First-principles data

Compound; Space group; Method; Remark; Result; experiment
In4Al4As7Sb; #6; MACE-MPA-0 (machine-learned potential); -; "G_Hill 25.03 GPa; E_VRH 65.88 GPa"; -
2H-WS2; P63/mmc; GFN1-xTB (tight binding); doubtful: it relaxed to a cell whose proportions differ from the given one's by over 8%; "G_Hill 36.81 GPa; E_VRH 92.52 GPa; C11 204.9 GPa; C12 40.07 GPa; C13 15.30 GPa"; WS2 (P63/mmc): Young's modulus 302.4 GPa (monolayer)
MnCoPtNi; Pmmm; PET-OMat-S (machine-learned potential); -; "G_Hill 97.02 GPa; E_VRH 228.8 GPa; ν_VRH 0.179; aggregate compressional wave velocity VP 4.512 km s⁻¹; isotropic aggregate VS 2.821 km s⁻¹; Debye temperature ΘD from the average sound velocity 398.4 K"; -
Ta2Nb4AsP5; #8; PET-MAD-S 1.6 (machine-learned potential); -; "G_Hill 98.00 GPa; E_VRH 245.9 GPa; ν_VRH 0.255; aggregate compressional wave velocity VP 6.005 km s⁻¹; isotropic aggregate VS 3.445 km s⁻¹; Debye temperature ΘD from the average sound velocity 450.8 K"; -